DFT results

alpha-quartz GeO2 [P3121], interstitial H next to interstitial H, charge +1, spin 1/2, about C1 symmetry, nucleus: Ge with 4 O at 1.73 to 1.74 Å, 3.3 Å from the atom with the most spin
functional: PBEsol on HSE06 geometries
remark: this charge is never the stable one; the isotropic part lacks core polarization
isotropic ⁷³Ge hyperfine constant: -38.9 MHz
uniaxial part (A∥ − A_iso)/2 of the Ge-73 hyperfine tensor: -1.11 MHz

Ge (germanium), point defect Co(i), at the measured lattice, charge +1, spin 1, about Td symmetry, nucleus: Ge with 4 Ge at 2.45 to 2.49 Å and 1 Co at 2.53 Å, 2.53 Å from the atom with the most spin, mean of 4 alike
functional: DD-PBE0 on HSE06 geometries
remark: the isotropic part lacks core polarization
isotropic ⁷³Ge hyperfine constant: -1.49 MHz
uniaxial part (A∥ − A_iso)/2 of the Ge-73 hyperfine tensor: 0.60 MHz

zinc-blende Si0.5Ge0.5, point defect Hg(Si), an ordered alloy, charge 0, spin 1, about C3v symmetry, nucleus: Ge with 3 Si at 2.36 to 2.39 Å and 1 Hg at 2.59 Å, with the most spin, mean of 3 alike
functional: PBEsol on HSE06 geometries
remark: the ground state is unsure; the isotropic part lacks core polarization
isotropic ⁷³Ge hyperfine constant: -8.15 MHz
uniaxial part (A∥ − A_iso)/2 of the Ge-73 hyperfine tensor: -4.22 MHz